Computed values

Formula  Space group  Functional  Calculated bandgap [eV]
monoclinic Ag1 In1 S3 Zn1  Cm  r2SCANh  1.53